Calculated properties

gallium on the silicon site near the interface of Si3N4 on polar-face Al0.25Ga0.75N, 5.0 Å into the amorphous Si3N4 from interface 2, the N face, (000-1), of Al0.25Ga0.75N against Si3N4, at a site bonded to 4 N | DFT-HSE06 (remark: one site in one model) | total spin magnetic moment (q = -1) 0.00 μB | minimum bond length at the Ga atom (Ga–N bond), charge state -1 1.872 Å | Q(Ga) from IAO analysis, charge state -1 0.94 e
V_C near the interface of Al2O3 on the 4H polytype of SiC, (0001) face, interface 1: Al2O3 on Si-face 4H-SiC(0001), depth in SiC: 1.4 Å, nearest neighbors of site: 4 Si | DFT-HSE06 (remark: one site in one model) | total spin magnetic moment (q = -2) 0.00 μB | shortest Si–Si internuclear distance across the vacancy with defect charge q = -2 2.36 Å
N_O near the SiO2/Si3N4 interface, 0.3 Å deep in the a-Si3N4 layer measured from interface 2, bonded to 2 Si | DFT-HSE06 (remark: one site in one model) | total spin magnetic moment (q = 0) 1 μB | minimum bond length at the N atom (N–Si bond), charge state 0 1.687 Å | Q(N) from IAO analysis, charge state 0 -0.83 e | highest Hirshfeld atomic spin density, on N, q = 0 0.69 μB
a P vacancy near the interface of Al2O3 on In-terminated InP(001), 2.0 Å into the InP from interface 1, the upper cation-terminated (001) face of InP against Al2O3, at a site bonded to 4 In | DFT-HSE06 (remark: one site in one model) | total spin magnetic moment (q = +3) 0.00 μB | shortest In–In internuclear distance across the vacancy with defect charge q = +3 4.98 Å
La_Si defect near the polar-face SiO2/4H-SiC interface, interface 2: SiO2 on C-face 4H-SiC(000-1), depth in SiC: 0.9 Å, nearest neighbors of site: 4 C | DFT-HSE06 (remark: one site in one model) | total spin magnetic moment (q = -1) 0.00 μB | minimum bond length at the La atom (La–C bond), charge state -1 2.364 Å | Q(La) from IAO analysis, charge state -1 0.70 e
Si vacancy with added 3 H near the interface of pseudomorphic Si0.5Ge0.5 on Si(001), 3.4 Å deep in Si, measured from interface 1 | DFT-HSE06 (remark: one site in one model) | total spin magnetic moment (q = +1) 0.00 μB
a Ge vacancy near the interface of SiO2 on Si0.5Ge0.5(001) strained to Si, 9.0 Å into the Si0.5Ge0.5 from interface 2, at a site bonded to 2 Ge + 2 Si | DFT-HSE06 (remark: one site in one model) | total spin magnetic moment (q = -1) 1 μB | shortest Si–Ge separation across the vacancy, charge state -1 3.00 Å | highest Hirshfeld atomic spin density, on Si, q = -1 0.23 μB
interstitial Ga near the interface of amorphous Al2O3 on amorphous InGaZn4O7, 4.6 Å into the amorphous Al2O3 from interface 2, bonded to 4 O at charge +3, bonded to 1 O at charge +1 | DFT-HSE06 (remark: one site in one model) | total spin magnetic moment (q = +2) 1 μB | minimum bond length at the Ga atom (Ga–O bond), charge state +2 1.910 Å | Q(Ga) from IAO analysis, charge state +2 0.83 e | highest Hirshfeld atomic spin density, on Ga, q = +2 0.47 μB
interstitial H near the interface of SiO2 on relaxed Si0.25Ge0.75(001), 8.6 Å deep in Si0.25Ge0.75 (interface 1), coordination 1 Ge + 1 Si in charge state +1, 1 Si in charge state -1 | DFT-HSE06 (remark: one site in one model) | total spin magnetic moment (q = +1) 0.00 μB | minimum bond length at the H atom (H–Si bond), charge state +1 1.568 Å | Q(H) from IAO analysis, charge state +1 -0.12 e
•N≡Ga3 dangling bond with an added F, near the interface of SiO2 on polar-face GaN, at a depth of 1.0 Å in GaN, measured from interface 2 between its N face (000-1) and SiO2 | DFT-HSE06 (remark: one site in one model; the passivant doesn't stay bonded at the defect; the defect moves or rebonds away from this site) | total spin magnetic moment (q = -1) 1 μB | minimum bond length at the F atom (F–Si bond), charge state -1 1.831 Å | Q(F) from IAO analysis, charge state -1 -0.51 e | highest Hirshfeld atomic spin density, on N, q = -1 0.76 μB
one H atom on free-standing monolayer h-BN with a 21.8° tilt boundary of pentagons and heptagons, with B-B bonds, the relaxed defect's two sides differ, and one is called the upper, at the transition state for passing through | r2SCAN+rVV10 | net magnetic moment 1 μB
O interstitial near the amorphous HfO2/amorphous InGaZn4O7 interface, 4.0 Å from interface 2 in a-InGaZn4O7, bonded to 1 O for q = +2 and to 4 Zn for q = -2 | DFT-HSE06 (remark: one site in one model) | total spin magnetic moment (q = +1) 1 μB | length of the shortest bond formed by the O atom, with O, in the +1 charge state 1.308 Å | Q(O) from IAO analysis, charge state +1 -0.29 e | highest Hirshfeld atomic spin density, on O, q = +1 0.58 μB
one N atom on free-standing graphene with a trivacancy, where it lands | RPBE-D3(0) on r2SCAN+rVV10 geometries (remark: bonds of the sheet break open) | net magnetic moment 1 μB
aluminum on the silicon site near the interface of SiO2 on polar-face Al0.25Ga0.75N, 1.7 Å on the a-SiO2 side of interface 1, Al0.25Ga0.75N(0001) metal face, site bonded to 4 O atoms | DFT-HSE06 (remark: one site in one model) | total spin magnetic moment (q = -1) 0.00 μB | minimum bond length at the Al atom (Al–O bond), charge state -1 1.723 Å | Q(Al) from IAO analysis, charge state -1 1.35 e
O vacancy with added H near the interface of orthorhombic Hf0.5Zr0.5O2(100) on amorphous SiO2, 5.7 Å from interface 1 on the amorphous SiO2 side | DFT-HSE06 (remark: one site in one model; the passivant doesn't stay bonded at the defect) | total spin magnetic moment (q = +3) 0.00 μB | minimum bond length at the H atom (H–O bond), charge state +3 0.968 Å | Q(H) from IAO analysis, charge state +3 0.45 e
Ge vacancy near the GeO2/Ge(001) interface, 0.9 Å into the Ge from interface 1, at a site bonded to 2 Ge + 2 O | DFT-HSE06 (remark: one site in one model; the defect moves or rebonds away from this site) | total spin magnetic moment (q = -4) 0.00 μB | shortest O–Ge separation across the vacancy, charge state -4 1.79 Å
HfO2/SiO2 on Si(110), Si dangling bond (backed by three Si, a centre of the Pb family) with added F near the interface, 0.9 Å into the Si from interface 1, the upper (110) face of Si against SiO2 | DFT-HSE06 (remark: one site in one model) | total spin magnetic moment (q = 0) 0.00 μB | minimum bond length at the F atom (F–Si bond), charge state 0 1.619 Å | Q(F) from IAO analysis, charge state 0 -0.52 e
interstitial niobium within the layer of free-standing single-layer 2H-WS2 | DFT-HSE06 (remark: the same atoms are lower as another defect; such sites, shapes and spins missed their lab check) | M_tot (spin only, q = -1) 0.0 μB | distance from Nb to the nearest W atom, charge state q = -1 2.28 Å | atomic charge of Nb by Bader partitioning, total charge -1 1.31 e
Si vacancy near the interface of a ZrO2/SiO2 stack on Si(001), in Si, 1.7 Å from interface 1 (upper Si(001) face in contact with SiO2), site coordinated by 4 Si | DFT-HSE06 (remark: one site in one model) | total spin magnetic moment (q = -1) 1 μB | shortest Si–Si internuclear distance across the vacancy with defect charge q = -1 3.28 Å | highest Hirshfeld atomic spin density, on Si, q = -1 0.25 μB
an extra In atom in amorphous SiOₓ with x = 1.75, charge +1, mean over cells | DFT-r2SCAN (remark: the glass is a bond-switching model) | net spin moment at the migration saddle point 0.0 μB | nearest-neighbor distance of In at the transition state of migration 2.52 Å | strain energy of the amorphous host at the migration saddle point 0.56 eV
one HF molecule on free-standing graphene with a four-atom hole (one C and its three neighbours), at the transition state for passing through | HSE06-D3(BJ) on r2SCAN+rVV10 geometries (remark: the spin state depends on the k-mesh) | net magnetic moment 2 μB
O atom in an interstitial position near the boundary between monoclinic HfO2(001) and amorphous SiO2, 2.2 Å into the monoclinic HfO2 from interface 1, bonded to 2 Hf + 1 O at charge +2, bonded to 2 Hf + 1 Si at charge -2 | DFT-HSE06 (remark: one site in one model; the defect moves or rebonds away from this site; its depth differs with its charge) | total spin magnetic moment (q = -2) 0.00 μB | minimum bond length at the O atom (O–Si bond), charge state -2 1.609 Å | Q(O) from IAO analysis, charge state -2 -0.88 e
OH on As's site in free-standing monolayer arsenene (buckled honeycomb) | DFT-HSE06 (remark: such sites, shapes and spins missed their lab check) | M_tot (spin only, q = +1) 1 μB | M_tot (spin only, q = 0) 0.0 μB | M_tot (spin only, q = -1) 1 μB
oxygen vacancy near the a-HfO2/a-In2O3 interface, a-In2O3 side, 0.6 Å from interface 1, local coordination 1 Hf + 2 In | DFT-HSE06 (remark: one site in one model) | total spin magnetic moment (q = +2) 0.00 μB | shortest In–Hf separation across the vacancy, charge state +2 3.61 Å